HoFe2Al [Pmma] / r2SCAN (remark: 4f moments left out) / E_AFM − E_FM at the same geometry: 3.7 meV per magnetic atom / change in E_AFM − E_FM per 1% volume expansion: -0.43 meV per magnetic atom / ratio of magnetic moment magnitudes, parallel to antiparallel spin order: 1.01 / volume change on going from antiparallel to parallel spin order: -0.21 %